DFT results

According to optB86b-vdW, neutral Te$_\text{Sn}$ in SnGeTe$_3$ (#162) (30-atom cell, from the pure elements) (remark: doubtful: it includes the strain energy of another functional's geometry) has an energy of formation of 0.88 eV. At the DFT (PBEsol) level, a neutral Pd-on-Hf antisite in HfPd2Si2 (I4/mmm) (25-atom cell, from the pure elements) shows an energy of formation of 2.05 eV. According to SevenNet-l3i5 (machine-learned potential), neutral Al$_\text{Mg}$ in AlInMg (#107) (27-atom cell, from the pure elements) has an energy of formation of 0.10 eV. At the r²SCAN+D3(BJ) level, neutral V$_\text{Cd}$ (site 1 of 2) in Zn$_4$Cd$_2$SeTe$_5$ (#156) (36-atom cell, from the pure elements) shows an energy of formation of 2.19 eV. At the rMS-RPBEl level, neutral V$_\text{Te}$ (next to 1 Mg and 3 Zn) in Zn$_3$MgS$_2$Te$_2$ (#6) (32-atom cell, from the pure elements) (remark: doubtful: it includes the strain energy of another functional's geometry) shows an energy of formation of 2.21 eV. According to DFT (PBEsol), neutral V$_\text{Ca}$ in perovskite CaCsH$_3$ (40-atom cell, from the pure elements) has an energy of formation of 7.03 eV. According to DFT-LDA, a neutral Hf vacancy in HfTaW2Si2 (Fmm2) (36-atom cell, from the pure elements) (remark: doubtful: it includes the strain energy of another functional's geometry) has an energy of formation of 3.17 eV. At the PET-OMat-S+D3(BJ) (machine-learned potential) level, neutral V$_\text{In}$ (next to 1 In and 3 Se) in GaIn$_2$Se$_3$ (#12) (36-atom cell, from the pure elements) shows an energy of formation of 2.62 eV. At the PET-MAD-S 1.6 (machine-learned potential) level, a neutral Se vacancy (site 3 of 3) in Pb8Se3Te5 (Pmm2) (32-atom cell, from the pure elements) shows an energy of formation of 2.81 eV. According to r²SCAN+D3(BJ)-ATM, neutral V$_\text{P}$ (4-fold site) in SrP$_4$ (#14) (30-atom cell, P-rich) (remark: doubtful: it includes the strain energy of another functional's geometry) has an energy of formation of 1.44 eV. At the DFT (PBEsol) level, neutral V$_\text{Hf}$ in Ir$_2$MnHf (#225) (32-atom cell, from the pure elements) shows an energy of formation of 4.50 eV. According to DFT (PBEsol), neutral Hf$_\text{Ni}$ (14-fold site) in Ni$_3$HfGe$_2$ (#194) (36-atom cell, from the pure elements) has an energy of formation of 0.59 eV. At the PET-OMat-S (machine-learned potential) level, a neutral N vacancy (site 4 of 5) in Ta2NbV2N5 (P3m1) (40-atom cell, from the pure elements) shows an energy of formation of 3.58 eV. At the r²SCAN+D3(BJ)-ATM level, a neutral Y vacancy (next to 4 Se and 2 Te) in YAgSeTe (Cmm2) (32-atom cell, from the pure elements) shows an energy of formation of 7.07 eV. According to GAM, a neutral vanadium-on-Ir antisite in IrV$_7$ (#139) (32-atom cell, V-rich) (remark: doubtful: it includes the strain energy of another functional's geometry) has an energy of formation of -0.01 eV. At the PET-OMat-S (machine-learned potential) level, a neutral Si vacancy in SnGeSi2O8 (P-4) (48-atom cell, from the pure elements) shows an energy of formation of 14.26 eV.